Computed values

Calculations on orthorhombic BaFe₂P₂I₂ [Immm] (FM state) with LDA yield a density of states within about 0.4 eV of the Fermi level of 0.609 states/eV per atom, a spin polarisation near the Fermi level of -17.02 % and a largest spin moment on one atom of 1.113 μB.
With PET-OMAD-S (machine-learned potential), we obtain for tetragonal Ba₂Zr₂N₃F₃ [P4mm] a volume of 16.4 Å³ per atom.